First-principles data

formula & symmetry & case & theory & remark & result \\
\hline
Y5Zn & P4/mmm & - & vdW-DF3-opt1 & - & density of states N(E) averaged over approximately E$_F$ ± 0.2 eV 1.298 states/eV per atom \\
BaLaAu$_4$ & I$\bar{4}$m2 & (100) slab, 8.4 Å thin film & HSE06 hybrid DFT & - & density of states N(E) averaged over approximately E$_F$ ± 0.2 eV 0.425 states/eV per atom \\
IrCo$_2$ & C2/m & (001) slab, 17.5 Å thin film & GAM & - & density of states N(E) averaged over approximately E$_F$ ± 0.2 eV 1.039 states/eV per atom; degree of spin polarisation around E$_F$ -57.38 %; largest local magnetic moment (spin contribution) 1.993 μB \\
ZrAu$_2$ & - & slab model of the (110) surface, slab thickness of about 10 Å & WC & - & density of states N(E) averaged over approximately E$_F$ ± 0.2 eV 0.501 states/eV per atom \\
Ir$_2$ZnAl & Fm$\bar{3}$m & (110) slab, 8.5 Å thin film & DFT-LDA & - & density of states N(E) averaged over approximately E$_F$ ± 0.2 eV 0.577 states/eV per atom \\
SrPdNiSb$_2$ & P4/nmm & (100) slab, 4.5 Å thin film & DFT (PBEsol) & - & density of states N(E) averaged over approximately E$_F$ ± 0.2 eV 0.693 states/eV per atom \\
ordered Zr$_{0.75}$Ti$_{0.25}$As & P3m1 & (11$\bar{2}$0) slab, 3.7 Å thin film & DFT-LDA & - & density of states N(E) averaged over approximately E$_F$ ± 0.2 eV 0.587 states/eV per atom \\
LaSb$_2$ & P4/nmm & (100) slab, 4.5 Å thin film & N12 & doubtful & density of states N(E) averaged over approximately E$_F$ ± 0.2 eV 0.590 states/eV per atom \\
Zr4PtCu & P4/mmm & (110) surface, 7.0 Å film & HSE06 hybrid DFT & - & density of states N(E) averaged over approximately E$_F$ ± 0.2 eV 0.780 states/eV per atom \\
RuCo$_6$ & R$\bar{3}$ & (10$\bar{1}$1) slab, 4.1 Å thin film & GAM & - & density of states N(E) averaged over approximately E$_F$ ± 0.2 eV 1.392 states/eV per atom; degree of spin polarisation around E$_F$ -78.15 %; largest local magnetic moment (spin contribution) 2.027 μB \\
Pt$_5$Cu$_4$ & I4/mmm & (100) slab, 16.1 Å thin film & DFT-LDA & - & density of states N(E) averaged over approximately E$_F$ ± 0.2 eV 0.952 states/eV per atom \\
BaAg$_3$Sn & I4mm & (100) slab, 9.9 Å thin film & HSE06 hybrid DFT & - & density of states N(E) averaged over approximately E$_F$ ± 0.2 eV 0.470 states/eV per atom \\